DFT results

Y4Al2P (C2/m); DFT (r2SCAN); magnetisation: 0.093 T; spin polarisation at Fermi level: 5 %
Ca3CuAl3 (C2/m); DFT (r2SCAN); permittivity at 633 nm (ε1): -8.5; permittivity at 633 nm (ε2): 13
Sc4Mg3Ga (P4/mmm); DFT (r2SCAN); states at the Fermi level: 0.71 per eV per atom
Ru2SnP (Pmmn); DFT (r2SCAN); nearest neighbours (Ru–P): 2.31 Å; nearest neighbours (Ru–Sn): 2.78 Å
YNi4Cu8 (I4/mmm); DFT (r2SCAN); elastic constant (C11): 282 GPa; elastic constant (C12): 74.7 GPa; elastic constant (C13): 112 GPa; elastic constant (C33): 244 GPa; elastic constant (C44): 53.5 GPa; elastic constant (C66): 36.6 GPa
TiPt5Al (P4/mmm); DFT (r2SCAN); states at the Fermi level per eV per atom of its element (Ti 3d): 0.25; states at the Fermi level per eV per atom of its element (Pt 5d): 0.32; states at the Fermi level per eV per atom of its element (Al 3p): 0.11
TlCaVO4 (P21/m); hybrid DFT (HSE06); calculated least direct gap: 5.07 eV; calculated band gap with spin-orbit coupling: 4.74 eV; calculated least direct gap with spin-orbit coupling: 5.03 eV
Hg (Cmmm); DFT (r2SCAN); states at the Fermi level per eV per atom of its element (Hg 5d): 0.005